Compound; Symmetry; System; Theory; Result
K2HfTe3; P21/m, no. 11; -; r2SCAN+rVV10; "density 5.16 g/cm³; energy above competing phases -26 meV/atom; cohesive energy 3.84 eV/atom"
DyMnOs; Cmcm, no. 63; -; r²SCAN; volume 18 Å³ per atom
Ni16ZrSi15O48; P1, no. 1; -; r2SCAN+U; computed band gap with spin-orbit coupling 3.65 eV
SrSeO3; P21/m; -; HSE; "computed least direct gap 5.22 eV; density 4.59 g/cm³; energy above competing phases -118 meV/atom"
MgCd2Se2S; Cmc21; interstitial B; r2SCAN+rVV10; "binding energy of one added B atom -3.85 eV; volume that one added B atom takes up 21.0 Å³; change of the cell's net moment with one B atom added 1 μB"
yttrium orthoborate; Pnma, no. 62; -; r²SCAN; "shear modulus 55 GPa; Young's modulus 145 GPa"
CrNi3Sb4; P-3m1, no. 164; (10-13) surface plane; r²SCAN; adsorption energy of whole H2O in r2SCAN -0.81 eV
(NSeS)(NS2)7(AsF6)8; Cm; -; rev-vdW-DF2; "density 2.83 g/cm³; energy above competing phases 74 meV/atom"